First-principles data

## freestanding ZrO2 membrane with (011) faces and 6 cation layers, derived from the polar oIII polymorph (Pca2_1), polar axis: c, adsorbates: none
LDA on r2SCAN+rVV10 geometries results
remark: not checked against measurements
energy of the crystal that it was cut from relative to the bulk monoclinic (P21/c) phase: 40.1 meV per cation